Simulation summary

At the r2SCAN+rVV10 with HSE06 band edges level, LaCuO2 (11-20)/hexagonal cadmium sulfide (10-10) shows a ΔE_v (film relative to the substrate) of -0.03 eV and a ΔE_c (film relative to the substrate) of 1.60 eV. As measured, the interface of Si with Ge has a valence band offset of 0.81 eV (Ge's edge is the higher, strained Ge on (001) Si) and a conduction band offset of 0.05 eV (in size, (001) face, Ge deposited by CVD on (001) Si, probably not pseudomorphic, reverse-bias capacitance). According to r2SCAN+rVV10, silicon (111)/germanium (111) (remark: not checked against measurements) has a ΔE_v (film relative to the substrate) of -0.85 eV and a ΔE_c (film relative to the substrate) of -0.47 eV. According to r2SCAN+rVV10 with HSE06 band edges, Pnnm OsSb2(010) on P42/mnm GeO2(110) has a ΔE_v (film relative to the substrate) of 2.77 eV and a ΔE_c (film relative to the substrate) of -0.09 eV. According to r2SCAN+rVV10 with HSE06 band edges, lead sesquioxide (100)/bismuth scandate (010) has a ΔE_v (film relative to the substrate) of 0.63 eV and a ΔE_c (film relative to the substrate) of -0.97 eV. According to r2SCAN+rVV10, zinc germanium arsenide (110)/copper indium diselenide (110) (remark: not checked against measurements) has a ΔE_v (film relative to the substrate) of 0.04 eV and a ΔE_c (film relative to the substrate) of 0.62 eV. At the r2SCAN+rVV10 with HSE06 band edges level, zinc oxide (11-20)/Ba3As2O8 (0001) shows a ΔE_v (film relative to the substrate) of 1.04 eV and a ΔE_c (film relative to the substrate) of -2.71 eV. At the r2SCAN+rVV10 with HSE06 band edges level, calcium pyroniobate (110)/cubic cadmium sulfide (110) shows a ΔE_v (film relative to the substrate) of 0.35 eV and a ΔE_c (film relative to the substrate) of 1.16 eV. At the r2SCAN+rVV10 with HSE06 band edges level, distrontium germanide (001)/tin tungstate (010) shows a ΔE_v (film relative to the substrate) of 1.60 eV and a ΔE_c (film relative to the substrate) of 0.61 eV.